Calculated properties

C5H4N2O3S2 [P-1, No. 2], pressure: 4 GPa; HSE06+D3; distance from nitrogen to the furthest atom in its first coordination sphere 1.023 Å; relative volume change -14.47 %
C10H14MgN4O8 [P-1], at 3 GPa; HSE06+D3; distance from nitrogen to the furthest atom in its first coordination sphere 1.324 Å; relative volume change -11.11 %